First-principles data

Compound & Space group & System & Functional & Remark & Result \\
\hline
wurtzite GaN & - & gold at the gallium position, spin state with total moment 1 μB for defect charge -1 and 0 μB for defect charge -2 & r2SCAN meta-GGA & such values missed their lab check & relaxation energy in charge state -1, from the equilibrium geometry of charge state -2 0.41 eV; mean number of phonons emitted (Huang–Rhys factor) on relaxing in charge state -1 from the charge -2 geometry 9.8; energy of the effective phonon mode at charge -1, 1D configuration coordinate for the -1/-2 transition 32 meV; relaxation energy in charge state -2, from the equilibrium geometry of charge state -1 0.44 eV; mean number of phonons emitted (Huang–Rhys factor) on relaxing in charge state -2 from the charge -1 geometry 11; energy of the effective phonon mode at charge -2, 1D configuration coordinate for the -1/-2 transition 32 meV \\
monoclinic HfO2 & P21/c & As on O's site, on the O site with 4 Hf neighbours at a mean 2.20 Å, net spin 0 μB at charge +5 and 1 μB at charge +4, in a metastable form at charge +5 & DD-r2SCAN & it has rearranged away from the named sites; one charge is never the lowest (negative U); an unsure charge correction; such values missed their lab check & relaxation energy in charge state +5, from the equilibrium geometry of charge state +4 1.66 eV; mean number of phonons emitted (Huang–Rhys factor) on relaxing in charge state +5 from the charge +4 geometry 58; energy of the effective phonon mode at charge +5, 1D configuration coordinate for the +5/+4 transition 25 meV; relaxation energy in charge state +4, from the equilibrium geometry of charge state +5 2.96 eV; mean number of phonons emitted (Huang–Rhys factor) on relaxing in charge state +4 from the charge +5 geometry 120; energy of the effective phonon mode at charge +4, 1D configuration coordinate for the +5/+4 transition 23 meV \\
4H-SiC & P63mc & vacancy of Si, on the hexagonal site of Si, net spin 2 μB at charge 0 and 3 μB at charge -1, in a metastable form at charge 0 & DD-r2SCAN & may be a broken-symmetry spin state; such values missed their lab check & relaxation energy in charge state 0, from the equilibrium geometry of charge state -1 0.24 eV; mean number of phonons emitted (Huang–Rhys factor) on relaxing in charge state 0 from the charge -1 geometry 3.5; energy of the effective phonon mode at charge 0, 1D configuration coordinate for the 0/-1 transition 55 meV; relaxation energy in charge state -1, from the equilibrium geometry of charge state 0 0.24 eV; mean number of phonons emitted (Huang–Rhys factor) on relaxing in charge state -1 from the charge 0 geometry 3.5; energy of the effective phonon mode at charge -1, 1D configuration coordinate for the 0/-1 transition 55 meV \\
beta-Si$_3$N$_4$ & - & chromium at the silicon position, spin state with total moment 1 μB for defect charge +1 and 2 μB for defect charge 0 & HSE06 hybrid DFT & such values missed their lab check & relaxation energy in charge state +1, from the equilibrium geometry of charge state 0 0.64 eV; mean number of phonons emitted (Huang–Rhys factor) on relaxing in charge state +1 from the charge 0 geometry 7.5; energy of the effective phonon mode at charge +1, 1D configuration coordinate for the +1/0 transition 74 meV; relaxation energy in charge state 0, from the equilibrium geometry of charge state +1 0.70 eV; mean number of phonons emitted (Huang–Rhys factor) on relaxing in charge state 0 from the charge +1 geometry 8.1; energy of the effective phonon mode at charge 0, 1D configuration coordinate for the +1/0 transition 76 meV \\
alpha-quartz SiO2 & P3221 & P on Si's site next to a vacancy of O, net spin 1 μB at charge +2 and 0 μB at charge +1, in a metastable form at charge +1 & HSE06 hybrid DFT & such values missed their lab check & relaxation energy in charge state +2, from the equilibrium geometry of charge state +1 1.73 eV; mean number of phonons emitted (Huang–Rhys factor) on relaxing in charge state +2 from the charge +1 geometry 33; energy of the effective phonon mode at charge +2, 1D configuration coordinate for the +2/+1 transition 46 meV; relaxation energy in charge state +1, from the equilibrium geometry of charge state +2 1.98 eV; mean number of phonons emitted (Huang–Rhys factor) on relaxing in charge state +1 from the charge +2 geometry 34; energy of the effective phonon mode at charge +1, 1D configuration coordinate for the +2/+1 transition 52 meV \\
Si-I & - & hydrogen interstitial defect, μ$_{tot}$(q = 0) = 1 μB, μ$_{tot}$(q = -1) = 0 μB, q = 0 in a metastable atomic configuration & DD-r2SCAN & one charge is never the lowest (negative U); such values missed their lab check & relaxation energy in charge state 0, from the equilibrium geometry of charge state -1 0.14 eV; mean number of phonons emitted (Huang–Rhys factor) on relaxing in charge state 0 from the charge -1 geometry 5.5; energy of the effective phonon mode at charge 0, 1D configuration coordinate for the 0/-1 transition 26 meV; relaxation energy in charge state -1, from the equilibrium geometry of charge state 0 0.15 eV; mean number of phonons emitted (Huang–Rhys factor) on relaxing in charge state -1 from the charge 0 geometry 6.0; energy of the effective phonon mode at charge -1, 1D configuration coordinate for the 0/-1 transition 26 meV \\
ZnGaInO$_4$ & No. 10 & gold at the gallium position, cation-ordered cell, M = 1 μB at charge +1, M = 0 μB at charge 0 & HSE06 hybrid DFT & such values missed their lab check & relaxation energy in charge state +1, from the equilibrium geometry of charge state 0 0.82 eV; mean number of phonons emitted (Huang–Rhys factor) on relaxing in charge state +1 from the charge 0 geometry 24; energy of the effective phonon mode at charge +1, 1D configuration coordinate for the +1/0 transition 28 meV; relaxation energy in charge state 0, from the equilibrium geometry of charge state +1 0.89 eV; mean number of phonons emitted (Huang–Rhys factor) on relaxing in charge state 0 from the charge +1 geometry 25; energy of the effective phonon mode at charge 0, 1D configuration coordinate for the +1/0 transition 29 meV \\